First-principles data

formula & system & method & remark & E − E_polar [meV per 5-atom cell] \\
\hline
In2S3 monolayer (α-In2Se3 prototype) & at -2% biaxial strain, in a form with sixfold metals and the middle anion moved along a lattice vector, on the polar form's lattice & PBEsol & not checked against measurements & -84.62 \\
Ga2S3 monolayer (α-In2Se3 prototype) & at +1% biaxial strain, in a form that is polar, but stacked as AbBaC, on the polar form's lattice & r2SCAN & not checked against measurements & 4.19 \\